Simulation summary

Within r2SCAN+SOC, a (101̄0) slab of LiPt₂Sn (P6₃/mmc, No. 194) (3.9 Å slab) is found to have a computed band gap of 0.0 eV.

Within PBE, La₃NbO₇ (Cmcm, No. 63) is found to have a computed band gap of 2.9 eV. As measured, La3NbO7 (phase not stated) has a band gap of 3.9 eV (powder).

Within PBE, the (001) surface of CuS2 (Pa-3) (5.7 Å film) is found to have a density of states within about 0.2 eV of the Fermi level of 0.815 states/eV per atom.

Within LDA, a sheet of VReSeS₃ (remark: doubtful) is found to have an electron affinity of 4.3 eV.

Zn3SSeTe (Cm) was studied in PBE (remark: doubtful), where its hole mass (harmonic mean over directions) equals 0.234 m_e.

A (100) film of CoFe (thickness ~8 Å, Mn replacing the outermost Fe atoms) was studied in LDA, where its computed band gap equals 0.0 eV.

Within PBE, CdZnSSe (P3m1, No. 156) is found to have a lattice constant a of 4.107 Å and a lattice constant c of 13.58 Å.

A (110) slab of Sc₃Y₂N₅ (I4/mmm, No. 139) (4.7 Å slab) was studied in PBE, where its ionization energy equals 3.0 eV.

Within PBE, a (100) slab of Mg₃Zn₂O₅ (C2/m, No. 12) (4.3 Å slab) (remark: doubtful: it includes the strain energy of another functional's geometry) is found to have a surface energy of 2.5 J/m2.

NaLiHfWO₆ (R3, No. 146) was studied in revPBE (remark: doubtful: it includes the strain energy of another functional's geometry), where its energy of formation equals -2.4 eV/atom.

A Ta_W center in alpha-tungstic oxide (P4/ncc, No. 130) (1 out of 8) was studied in AM05, where its substitution energy equals -0.6 eV.

Within rev-vdW-DF2, a neutral H interstitial in TiPtSSe3 (P3m1) (24-atom cell) (remark: doubtful) is found to have a density of states within about 0.4 eV of the Fermi level of 0.345 states/eV per atom.